Simulation summary

When the reaction Ru(dmbd)(CO)2* → Ru(dmbd)(CO)* + CO* on Ru(10-11) (dmbd: 2,3-dimethylbutadiene) is calculated with harmonic transition-state theory on rev-vdW-DF2 (remark: this method missed its lab check on barriers), the log10 of the forward rate constant in s⁻¹ (200 °C) is 10.3, the log10 of the forward rate constant in s⁻¹ (300 °C) is 10.9, the log10 of the forward rate constant in s⁻¹ (400 °C) is 11.3 and the log10 of the backward rate constant in s⁻¹ (300 °C, per site at unit coverages) is 5.8.

We ran harmonic transition-state theory on rev-vdW-DF2 on the bond scission of adsorbed CHCCCH2CHCO that gives CHCCCH2CHC* and O* on rhodium (211) (remark: this method missed its lab check on barriers) and found that its log10 of the forward rate constant in s⁻¹ (200 °C) is 2.3, its log10 of the forward rate constant in s⁻¹ (300 °C) is 4.0, its log10 of the forward rate constant in s⁻¹ (400 °C) is 5.1 and its log10 of the backward rate constant in s⁻¹ (300 °C, per site at unit coverages) is 0.7.

We ran harmonic transition-state theory on r²SCAN+rVV10//rev-vdW-DF2 on the reaction Mo((CH3)3CN)* + O* → Mo(CH3C(CH2)(CH3)N)* + OH* on Mo(321) (remark: the same calculation in rev-vdW-DF2 missed its lab check on barriers) and found that its log10 of the forward rate constant in s⁻¹ (200 °C, per site at unit coverages) is -4.6, its log10 of the forward rate constant in s⁻¹ (300 °C, per site at unit coverages) is -1.7, its log10 of the forward rate constant in s⁻¹ (400 °C, per site at unit coverages) is 0.4 and its log10 of the backward rate constant in s⁻¹ (300 °C, per site at unit coverages) is 1.1.

We ran harmonic transition-state theory on r²SCAN+rVV10//rev-vdW-DF2 on the bond scission of adsorbed CH3O that gives CH3* and O* on iridium (211) (remark: the same calculation in rev-vdW-DF2 missed its lab check on barriers) and found that its log10 of the forward rate constant in s⁻¹ (200 °C) is -2.6, its log10 of the forward rate constant in s⁻¹ (300 °C) is 0.2, its log10 of the forward rate constant in s⁻¹ (400 °C) is 2.1 and its log10 of the backward rate constant in s⁻¹ (300 °C, per site at unit coverages) is -7.9.